Simulation summary

At the optPBE-vdW level, Li replacing Si (Li_Si) (site 1 of 2) in coesite (SiO2) in #15 (1 in 8) shows a substitution energy of 9.34 eV.
At the r²SCAN+rVV10 level, Ni replacing Co (Ni_Co) (6-fold site) in YCo4Al in #187 (1 in 24) shows a substitution energy of -0.04 eV.
At the PET-OMAD-S (machine-learned potential) level, Mo replacing W (Mo_W) in TiWP2 in #164 (1 in 9) shows a substitution energy of -0.43 eV.
At the hybrid DFT (HSE06) level, Ti replacing Bi (Ti_Bi) (site 2 of 2) in Sr2Bi2O5 in #62 (1 in 8) shows a substitution energy of -4.24 eV.
At the DFT (PBEsol) level, Cl substituting for Te in a sheet of ZrTe (1 in 18) (remark: doubtful) shows a substitution energy of 0.16 eV.
According to PET-OMat-S (machine-learned potential), Mg replacing Ag (Mg_Ag) in AgTaS3 in #63 (1 in 6) has a substitution energy of -1.77 eV.
According to MS0, I substituting for S (site 1 of 2) in a sheet of Pt3TeS4Se (1 in 16) (remark: doubtful: it includes the strain energy of another functional's geometry) has a substitution energy of 0.98 eV.
According to AM05, Se replacing Te (Se_Te) (site 5 of 6) in Mg2Cd5STe6 in #8 (1 in 12) (remark: doubtful: it includes the strain energy of another functional's geometry) has a substitution energy of -0.41 eV.